Computed values

[r2SCAN] hafnium titanate (space group P-421m), ε_[100] = +0.5%, uniaxial: hole conductivity effective mass (directional harmonic mean) = 2.355 mₑ
[PBEsol+D3] Mg2CdPAs (space group P3m1) (remark: doubtful: it includes the strain energy of another functional's geometry): E_form = -0.45 eV atom⁻¹
[PBEsol] GeSi3C3Sn (space group Cm), ε_biax = +1.5% in the (001) plane: average volume per atom = 14.2 Å3/atom
[PBE] NiPtMg4Li2 (space group R-3m): unit-cell parameter a = 4.520 Å, c lattice constant = 22.12 Å, volumetric mass density = 4.645 g cm⁻³, mean nearest-neighbour (NN) spacing = 2.747 Å